According to HSE06 ΔSCF on r²SCAN geometries, an Al atom occupying an Y lattice site next to a N atom occupying an O lattice site (AlY–NO) in cubic yttria (Ia-3) (charge +3, on the Y site with 6 O at 2.25 to 2.33 Å, atom: Y with 5 O at 2.15 to 2.31 Å and 1 N at 2.65 Å, 2.4 Å from the defect) (remark: such values missed their lab check, which had only other elements) has an yttrium 3d core-electron binding energy minus its value at the same site in the defect-free lattice of 1.04 eV and an Y 3d XPS chemical shift vs. the mean of all yttrium sites in the defect-free crystal of 1.02 eV.